Simulation summary

MgO in Fm-3m, neutral Li interstitial, 54-atom cell, O-rich
functional: RPBE+D3
remark: doubtful: it includes the strain energy of another functional's geometry
energy of formation: 5.6 eV

Pb4SSeTe2 in P-1, neutral Se-on-Pb antisite (next to 1 S, 2 Se and 3 Te), 32-atom cell, from the pure elements
functional: PBE
energy of formation: 1.8 eV

orthorhombic TiPtSi in #62, neutral Ti-on-Pt antisite, 24-atom supercell, referenced to the pure elements
functional: PBE
energy of formation: 1.3 eV

W5MoN6 in Pmm2, neutral W vacancy (site 3 of 3), 24-atom cell, from the pure elements
functional: revPBE
remark: doubtful: it includes the strain energy of another functional's geometry
energy of formation: -1.9 eV

monoclinic BiSb3Se3Te3 in #8, neutral Bi-on-Sb antisite (site 2 of 3), 30-atom supercell, referenced to the pure elements
functional: r2SCAN
remark: doubtful: it includes the strain energy of another functional's geometry
energy of formation: -0.4 eV

LiInTe2 in P4/mmm, neutral Te vacancy (next to 4 In and 2 Li), 32-atom cell, from the pure elements
functional: PET-OMat-S (machine-learned potential)
energy of formation: 0.4 eV

orthorhombic TiNiSi2 in #59, neutral Ti-on-Ni antisite, 32-atom supercell, referenced to the pure elements
functional: PBEsol
energy of formation: 0.6 eV

rhombohedral ordered In0.2Ga0.6Al0.2P in #160, neutral In-on-P antisite (site 3 of 5), 40-atom supercell, referenced to the pure elements
functional: PET-OMat-S (machine-learned potential)
energy of formation: 3.4 eV